DFT results

Compound, Space group, Case, Functional, Remark, Surface energy [J/m²]
D024 ZrPd3, P63/mmc, "(0001) surface, 6.9 Å film", r2SCAN, -, 1.81
Pt3Te2(10-10) slab, R32, 7.8 Å thick film, r2SCAN+SOC, doubtful: it includes the strain energy of another functional's geometry, 0.65